DFT results

Formula & Symmetry & Case & Functional & Remark & Result \\
\hline
MoPtAl2 & P4/mmm & -1% biaxial strain in the (001) plane & rev-vdW-DF2 & without LO-TO splitting & highest-frequency Γ mode without LO–TO splitting 356 cm⁻¹ \\
Sc₂CuAgSe₄ & I-42m & uniaxial [001] strain of +0.75% & DFT-HSE06 & - & calculated lowest direct bandgap 2.348 eV \\